Simulation summary

When a (010)-oriented slab of Fe2Co (~8 Å thick ({110} of the parent cubic lattice), outermost Fe replaced by Mn) is calculated with DFT-PBEsol, the mean density of states in a window of roughly ±0.2 eV centred on EF is 1.342 states/eV per atom, the spin polarization around the Fermi energy is -5.39 % and the maximum spin magnetic moment on a single atom is 2.734 μB. We ran DFT-PBEsol on Ti2PdZn [P4mm] and found that its mean density of states in a window of roughly ±0.2 eV centred on EF is 0.683 states/eV per atom and its avg. Fermi velocity vF is 3.040 10⁵ m/s.